DFT results

rev-vdW-DF2//r²SCAN+rVV10 predicts that the reaction SiCl2(g) → SiCl2* (addition to dangling bonds; the Si atom bridges the two sites) at the two atoms of one dimer (bare Si and bare Si) on otherwise H-covered cubic SiC(001)-2×1 (3C polytype) (lateral cell area of 1.52 nm²) (remark: not checked against measurements) has an energy of reaction, from isolated reactants to product of -2.36 eV.
rev-vdW-DF2//r²SCAN+rVV10 gives the etch step *OH + *OH → *O + H2O(g) (H2O forming from OH and a neighbouring OH; once the site has reacted with 2 HBr) on clean bixbyite-type In2O3(111) (1.78 nm² slab model) (remark: not checked against measurements; the initial surface may have a lower form) a reaction energy ΔE with the products at infinite separation of 2.46 eV.
HSE06-D3(BJ)//r²SCAN+rVV10 gives the etch step *InCl2 + Cl2(g) → *InCl2-Cl + Cl (on 1 As) (Cl2 splitting its Cl-Cl bond; once the site has reacted with 2 Cl2) on clean (110) surface of InAs (A = 1.57 nm² per surface cell) (remark: not checked against measurements; other bonds change too; the product isn't quite the equation's) a reaction energy referenced to the separated reactants of -1.96 eV.
optB88-vdW//rev-vdW-DF2 gives the dissociation of adsorbed N2O into adsorbed N2 and O on Cl-precovered Rh(111) (6.0 Cl atoms per nm²) (lateral cell area: 1.01 nm²) (remark: not checked against measurements) an energy change of the surface reaction, each species adsorbed on its own of -2.13 eV.
r²SCAN+rVV10//rev-vdW-DF2 predicts that Si3H8* ⟶ SiH3SiH2* + SiH3* on Co/Si-terminated CoSi(100) with a Cp areal density of 1.9 per nm² (lateral cell area: 1.56 nm²) (remark: not checked against measurements; an adsorbate has partly split; an adsorbed state may be short-lived; it may split as it lands; the slab's lower magnetic state isn't used) has an energy change of the surface reaction, each species adsorbed on its own of -0.86 eV.
RPBE//r²SCAN+rVV10 gives the etch step ClF3(g) → Cl (on 1 Ta) + 3 F (each on 1 Ta) (ClF3 breaking its Cl-F bond) on bare cubic TaN(100), distorted (A = 1.54 nm² per surface cell) (remark: not checked against measurements; its electronic state is in doubt; the ideal slab's distortion is peculiar to this cell) a reaction energy referenced to the separated reactants of -13.20 eV.
rev-vdW-DF2 predicts that the reaction cyclo[CCHCH2CH2CHCHCH2CH]* → cyclo[CCH2CH2CHCCHCH2CH]* + H* on Pt(111) (remark: not checked against measurements) has an energy change of the surface reaction, each species adsorbed on its own of -0.28 eV.
optB88-vdW//rev-vdW-DF2 predicts that the surface reaction AlH(CH3)2Cl(ads) + RuCl(CO)3(ads) → Al(CH3)2Cl(ads) + RuHCl(CO)3(ads) on Al/Ru-terminated RuAl(110) (remark: this method puts whole depositions too far uphill) has an energy change of the surface reaction, each species adsorbed on its own of -0.02 eV.